Simulation summary

We ran r2SCAN+rVV10 on 1,2,4-triazole adsorbed on amorphous Al2O3 surface with an OH density of 7.2 nm⁻² (A = 1.11 nm² per cell) (remark: includes a surface proton's move; one patch of a glass that a learned potential made; the slab has a lower form) and found that its minimum interatomic distance between N of the adsorbed molecule and Al of the substrate surface is 2.02 Å, its minimum interatomic distance between H of the adsorbed molecule and O of the substrate surface is 1.79 Å, its largest relative N–H bond length change (elongation) in the adsorbed molecule is 4 % and its net Bader charge of the adsorbed molecule is -0.02 e.